{"formula": "Rb2ZrBr6", "sg": "Fm-3m, no. 225", "xc": "GGA-PBEsol", "remark": "without LO-TO splitting", "highest optical phonon frequency at Γ [cm^-1]": 227}
{"formula": "KMgTlF4", "sg": "I4mm", "xc": "GGA-PBEsol", "B0 [GPa]": 48}
{"formula": "MgCdZn3O5", "sg": "Imm2", "xc": "DFT-LDA", "formation enthalpy [eV atom⁻¹]": -1.86}
{"formula": "Ga5PAs4", "sg": "I-4m2, no. 119", "xc": "GFN1-xTB (tight binding)", "wavenumber of the lowest-lying optical phonon at the Brillouin zone centre (negative if imaginary) [cm^-1]": 51.51}
{"formula": "La2NSeF", "sg": "C2/m, no. 12", "xc": "r2SCAN meta-GGA", "calculated VBM–CBM gap [eV]": 2.38}
{"formula": "Ga3Al3TeSe2S3", "sg": "P31m, no. 157", "case": "under biaxial strain of +2% in the (0001) plane", "xc": "PET-OMat-S+D3(BJ) (machine-learned potential)", "ΔE vs. the undeformed cell [meV atom⁻¹]": 6.774, "mean in-plane normal stress in the tension-positive convention [GPa]": 2.205}
{"formula": "Sb4SeTe5", "sg": "R-3m, no. 166", "xc": "r2SCAN+rVV10", "remark": "doubtful: the gap is so narrow that the bands may be inverted", "harmonic average of the effective mass of holes over crystal directions [m_0]": 0.079}
{"formula": "SrCO3", "sg": "R3m, no. 160", "case": "+2% [1-100] uniaxial strain, lateral dimensions fixed", "xc": "HSE12s", "calculated VBM–CBM gap [eV]": 6.65}
{"formula": "Ti2Ru3Ni", "sg": "R-3m, no. 166", "xc": "GGA-PBEsol", "atomic volume [Å^3/atom]": 14.2}
{"formula": "Mg3HfZr2Ir3Al3", "sg": "Imm2", "xc": "GGA-PBEsol", "remark": "doubtful", "harmonic average of the effective mass of holes over crystal directions [m_0]": 0.622}
{"formula": "hexagonal TaB2", "measured": "formation enthalpy = -50 kcal/mol (298 K)", "xc": "r2SCAN meta-GGA", "formation enthalpy [eV atom⁻¹]": -0.68}
{"formula": "Mg2CdZnSe4", "sg": "I-42m, no. 121", "xc": "LC-ωPBE", "calculated Eg (direct) [eV]": 7.360}
{"formula": "Ag4Al", "sg": "C2/m", "xc": "r2SCAN meta-GGA", "⟨d⟩ from the Al site to its 12 NNs [Å]": 2.867}
{"formula": "ZrAu2Al", "sg": "Immm, no. 71", "xc": "DFT-LDA", "DOS within ~0.4 eV of EF [states/eV per atom]": 0.349}
{"formula": "CaBi", "sg": "P6_3/mmc, no. 194", "case": "under biaxial strain of -1.6% in the (0001) plane", "xc": "PET-OMat-S (machine-learned potential)", "wavenumber of the lowest-lying optical phonon at the Brillouin zone centre (negative if imaginary) [cm^-1]": 67.16}
{"formula": "MgZn5Te6", "sg": "P3m1", "xc": "MACE-MPA-0+D3(BJ) (machine-learned potential)", "atomic volume [Å^3/atom]": 29.5}
{"formula": "WB4", "sg": "P6_3/mmc, no. 194", "xc": "SCAN", "DOS within ~0.2 eV of EF [states/eV per atom]": 0.099}
{"formula": "TiZr2Se3S3", "sg": "P1", "case": "on the lattice of HfZr2Se3S3", "xc": "r2SCAN+D3(BJ)", "remark": "without LO-TO splitting", "highest optical phonon frequency at Γ [cm^-1]": 314}
{"formula": "Ba", "sg": "Im-3m", "case": "-3% biaxial strain in the (001) plane", "xc": "GGA-PBEsol", "in-plane ρλ product [10⁻¹⁶ Ω m²]": 23.37, "ρ × λ parallel to the c axis [10⁻¹⁶ Ω m²]": 21.62, "ΔE vs. the undeformed cell [meV atom⁻¹]": 3.421, "mean in-plane normal stress in the tension-positive convention [GPa]": -0.308}
{"formula": "Cu2HgGeS2Te2", "sg": "C2", "case": "+2% biaxial strain in the (010) plane", "xc": "PET-OMat-S (machine-learned potential)", "remark": "without LO-TO splitting", "highest optical phonon frequency at Γ [cm^-1]": 298}
{"formula": "Cs2SnBrCl3I2", "sg": "Fmm2, no. 42", "xc": "HSE06 hybrid DFT", "calculated Eg (direct) [eV]": 1.896}
{"formula": "BaCaCdP2", "sg": "Cmc2_1, no. 36", "xc": "DFT-LDA", "harmonic average of the effective mass of holes over crystal directions [m_0]": 0.506}
{"formula": "Fr2CuCl5", "sg": "P4/mmm, no. 123", "xc": "HSE06 hybrid DFT", "wavenumber of the lowest-lying optical phonon at the Brillouin zone centre (negative if imaginary) [cm^-1]": 34.86}
{"formula": "V6NbMo", "sg": "Amm2, no. 38", "xc": "GGA-PBEsol", "remark": "without LO-TO splitting", "highest optical phonon frequency at Γ [cm^-1]": 282}